DFT results

hydroxylated α-cristobalite SiO2(101) (single silanols, 4.9 OH/nm²), I atom (in HIOSb; bonded to Sb; accepting an H bond from O) of the adsorbed product of the step O-SbI2* + H2O → O-SbI(OH)* + HI (earlier: SbI3 binds at O-H and loses I as HI), areal coverage of 0.61 per square nanometer; r2SCAN ΔSCF on r2SCAN+rVV10 geometries (remark: not checked against measurements; the product may have lower forms; less sure, as electrons probably drifted into a level that the hole pulls down); core-level I 3d5/2 binding-energy shift (relative to I bonded to Sb in gaseous SbI3): -0.02 eV; final-state (screening) part of the I 3d5/2 shift (relative to I bonded to Sb in gaseous SbI3): -0.30 eV